## 1T-ZrS2
DD-RSH-CAM with spin-orbit coupling results
theoretical excess of the least direct gap over the band gap by DD-RSH-CAM: 0.73 eV